Simulation summary

Calculations on InAl2P3 (space group Cc, No. 9) with DFT (PBEsol) yield a calculated widest gap in the density of states around EF of 1.524 eV and a calculated HOMO-LUMO gap of 1.524 eV.
Calculations on a neutral As antisite on the Ga site (site 1 of 5) in Ga5AlAs2Sb4 (space group Pmm2, No. 25) (24-atom supercell) with GAM yield a total spin moment ms of the cell of 0.000 μB and a largest local magnetic moment (spin contribution) of 0.000 μB.
With r2SCAN meta-GGA, we obtain for N substituting for O (site 4 of 4) in RbSO4F (space group P-1) (1 in 16) a total spin moment ms of the cell of 1 μB and a largest local magnetic moment (spin contribution) of 0.499 μB.
Calculations on I substituting for Cl in Cs2AgAuCl2Br4 (space group I4/mmm) (1 in 8) with DFT (PBEsol) yield a calculated widest gap in the density of states around EF of 1.139 eV and a calculated HOMO-LUMO gap of 0.507 eV.
Calculations on Ir2Co3Rh (space group Pmm2, No. 25) with GAM yield a magnetization M of 1.10 μ_B/atom.
Calculations on Rh substituting for Sc in ScAlO3 perovskite (space group Pnma) (1 in 8) with r²SCAN+D3(BJ)-ATM (remark: doubtful: it includes the strain energy of another functional's geometry) yield a substitution energy of 8.70 eV.
Calculations on a Se substitutional on N (site 2 of 2) in AuAgC4N4 (space group P2/c, No. 13) (1 out of 16) with HSE06 hybrid DFT yield a calculated HOMO-LUMO gap of 1.286 eV, a total spin moment ms of the cell of 1 μB and a largest local magnetic moment (spin contribution) of 0.205 μB.
With PBEsol+DMFT, we obtain for a Li substitutional on Ga in Fe6GaSi (space group P4/mmm, No. 123) (1 out of 4) a largest local d moment surviving at long times in the paramagnet of 2.302 μB and a highest instantaneous on-site magnetic moment of the d electrons of 2.589 μB.
With r2SCAN meta-GGA, we obtain for the (110) surface of CrIr5 (space group P4/mmm, No. 123) (5.7 Å thin film) a magnetization M of 0.34 μ_B/atom.
Calculations on a neutral Ba vacancy in Ba2SrB2O6 (space group C2/m, No. 12) (33-atom supercell) with DFT (PBEsol) yield a total spin moment ms of the cell of 2 μB and a largest local magnetic moment (spin contribution) of 0.134 μB.
Calculations on a neutral Zr antisite on the Ru site in ZrRuIrAl (space group F-43m, No. 216) (32-atom supercell) with DFT (PBEsol) (remark: doubtful: the moment doesn't fit the electron count, so bands are partly filled on this k-mesh) yield a total spin moment ms of the cell of 2.261 μB and a largest local magnetic moment (spin contribution) of 0.800 μB.
With WC, we obtain for a Fe substitutional on Cu (next to 1 Ag, 1 Co and 10 Cu) in CoAgCu5 (space group P1, No. 1) (1 out of 20) an electronic density of states near the Fermi level (within about 0.4 eV) of 0.754 states/eV per atom, a spin polarisation near the Fermi level of -12.79 %, a total spin moment ms of the cell of 3.326 μB and a largest local magnetic moment (spin contribution) of 2.838 μB.